First-principles data

Within r²SCAN, the (100) surface of Hf2Nb3C2N3 (C2/m) (9.2 Å film) is found to have an average nearest-neighbour interatomic distance of 2.096 Å, a separation of the film's two opposite outermost atomic planes of 7.978 Å and a shortest nearest-neighbor distance of 1.946 Å.
The (010) surface of Ni2B (Pnma) (9.6 Å film) was studied in r²SCAN, where its average nearest-neighbour interatomic distance equals 2.015 Å, its separation of the film's two opposite outermost atomic planes equals 8.205 Å and its shortest nearest-neighbor distance equals 1.942 Å.
Within GGA-PBEsol, the (11-20) face of CuAgF6 (R-3, no. 148) (7.9 Å thin film) is found to have an average nearest-neighbour interatomic distance of 1.830 Å, a separation of the film's two opposite outermost atomic planes of 7.959 Å and a shortest nearest-neighbor distance of 1.724 Å.
Within r2SCAN+rVV10, a 2D sheet of NiMnSTe (R3m, no. 160) (2-layer) (remark: doubtful) is found to have an average nearest-neighbour interatomic distance of 2.327 Å, a vertical distance between the top and bottom atoms of 9.547 Å and a mean interlayer d-spacing of 6.298 Å.
Within HSE, the (010) surface of Mg2GeSiO6 (P21/c) (7.6 Å film) is found to have an average nearest-neighbour interatomic distance of 1.798 Å, a separation of the film's two opposite outermost atomic planes of 7.049 Å and a shortest nearest-neighbor distance of 1.653 Å.
Within r²SCAN, the (100) face of ordered Mg0.5Zn0.5O (Pna2_1, no. 33) (5.7 Å thin film) is found to have an average nearest-neighbour interatomic distance of 1.880 Å, a separation of the film's two opposite outermost atomic planes of 3.729 Å and a shortest nearest-neighbor distance of 1.858 Å.
Within r²SCAN, the (100) face of La2SbO2 (I4/mmm, no. 139) (8.0 Å thin film) is found to have an average nearest-neighbour interatomic distance of 2.398 Å, a separation of the film's two opposite outermost atomic planes of 6.106 Å and a shortest nearest-neighbor distance of 2.225 Å.
The (11-20) face of AgBa2LiP2 (P-6m2, no. 187) (4.4 Å thin film) was studied in HSE, where its average nearest-neighbour interatomic distance equals 2.636 Å, its separation of the film's two opposite outermost atomic planes equals 2.598 Å and its shortest nearest-neighbor distance equals 2.350 Å.
A (101) thin film of Au4Fe (thickness ≈ 8 Å, indexed as {551} in the underlying cubic cell, Cu substituted for the outermost Au) was studied in GGA-PBEsol, where its average nearest-neighbour interatomic distance equals 2.616 Å, its vertical distance between the top and bottom atoms equals 7.087 Å and its distance from a substituted site to the nearest host atom in the film equals 2.487 Å.
The (110) face of FeB-type TiSi (Pnma, no. 62) (6.3 Å thin film) was studied in r²SCAN, where its average nearest-neighbour interatomic distance equals 2.429 Å, its separation of the film's two opposite outermost atomic planes equals 5.389 Å and its shortest nearest-neighbor distance equals 2.348 Å.
The (001) surface of LaZnAl (Pnma) (11.2 Å film) was studied in r²SCAN, where its average nearest-neighbour interatomic distance equals 2.830 Å, its separation of the film's two opposite outermost atomic planes equals 10.37 Å and its shortest nearest-neighbor distance equals 2.634 Å.
Within r²SCAN, the (100) surface of Co2Pt3Ni4 (C2/m) (10.4 Å film) is found to have an average nearest-neighbour interatomic distance of 2.496 Å, a separation of the film's two opposite outermost atomic planes of 9.563 Å and a shortest nearest-neighbor distance of 2.430 Å.
The (001) face of Rh2Cr (I4_1/amd, no. 141) (16.9 Å thin film) was studied in GGA-PBEsol, where its average nearest-neighbour interatomic distance equals 2.606 Å, its separation of the film's two opposite outermost atomic planes equals 15.04 Å and its shortest nearest-neighbor distance equals 2.586 Å.
The (11-20) surface of CaYSeS (R3m) (5.9 Å film) was studied in r²SCAN, where its average nearest-neighbour interatomic distance equals 2.755 Å, its separation of the film's two opposite outermost atomic planes equals 4.255 Å and its shortest nearest-neighbor distance equals 2.680 Å.
The (100) face of CuAg3 (P4/nmm, no. 129) (8.5 Å thin film) was studied in r²SCAN, where its average nearest-neighbour interatomic distance equals 2.676 Å, its separation of the film's two opposite outermost atomic planes equals 7.178 Å and its shortest nearest-neighbor distance equals 2.402 Å.
The (11-20) face of Sc4GaC2Bi (P-6m2, no. 187) (5.0 Å thin film) was studied in r²SCAN, where its average nearest-neighbour interatomic distance equals 2.327 Å, its separation of the film's two opposite outermost atomic planes equals 4.244 Å and its shortest nearest-neighbor distance equals 2.104 Å.
The (110) face of ordered Ta2W2.5Mo0.5 (P4/mmm, no. 123) (6.8 Å thin film) was studied in r²SCAN, where its average nearest-neighbour interatomic distance equals 2.730 Å, its separation of the film's two opposite outermost atomic planes equals 4.518 Å and its shortest nearest-neighbor distance equals 2.661 Å.
Within GGA-PBEsol, a (11-20) film of Ba2AuCu (about 9 Å thick, with Pt for the outermost Au) is found to have an average nearest-neighbour interatomic distance of 2.799 Å, a vertical distance between the top and bottom atoms of 6.825 Å and a distance from a substituted site to the nearest host atom in the film of 2.489 Å.
Within r²SCAN, the (100) face of MoWNb (I4mm, no. 107) (11.1 Å thin film) is found to have an average nearest-neighbour interatomic distance of 2.671 Å, a separation of the film's two opposite outermost atomic planes of 9.755 Å and a shortest nearest-neighbor distance of 2.513 Å.
The (11-20) face of AlAuTi (P6_3/mmc, no. 194) (8.8 Å thin film) was studied in r²SCAN, where its average nearest-neighbour interatomic distance equals 2.673 Å, its separation of the film's two opposite outermost atomic planes equals 6.963 Å and its shortest nearest-neighbor distance equals 2.518 Å.
The (010) face of In4Au3Sb2 (Immm, no. 71) (7.0 Å thin film) was studied in r²SCAN, where its average nearest-neighbour interatomic distance equals 2.832 Å and its shortest nearest-neighbor distance equals 2.759 Å.
Within r²SCAN, the (110) face of SnTiS4 (Imma, no. 74) (10.0 Å thin film) is found to have an average nearest-neighbour interatomic distance of 2.383 Å, a separation of the film's two opposite outermost atomic planes of 8.362 Å and a shortest nearest-neighbor distance of 2.288 Å.
The (100) face of Mo2TaB2 (P4/mbm, no. 127) (6.1 Å thin film) was studied in r²SCAN, where its average nearest-neighbour interatomic distance equals 2.104 Å, its separation of the film's two opposite outermost atomic planes equals 4.665 Å and its shortest nearest-neighbor distance equals 1.776 Å.
Within HSE, the (11-20) face of ordered Ba0.8Ca0.2Te (R-3m, no. 166) (4.8 Å thin film) is found to have an average nearest-neighbour interatomic distance of 3.222 Å, a separation of the film's two opposite outermost atomic planes of 2.531 Å and a shortest nearest-neighbor distance of 3.034 Å.